Calculated properties

formula & case & method & remark & result \\
\hline
regular C-C bond with added H and OH near the interface of SiO2 on the polar faces of 4H-SiC (model 4) & at a depth of 1.1 Å in 4H-SiC, measured from interface 1 between its Si face (0001) and SiO2 & HSE06 hybrid DFT & one site in one model; the defect moves or rebonds away from this site; a lower structure may be missing; its depth differs with its charge; not checked against measurements & binding energy (positive if bound) relative to a free H atom and a free OH radical (charge +1 before and after) 4.86 eV \\
O vacancy with added H and OH near the interface of SiO2 on Si(001) (model 3) & at a depth of 5.6 Å in amorphous SiO2 from interface 1 & HISS & one site in one model; includes a wider rearrangement of the stack; a lower structure may be missing; not checked against measurements & binding energy (positive if bound) relative to a free H atom and a free OH radical (Fermi level at the VBM of Si) 7.86 eV \\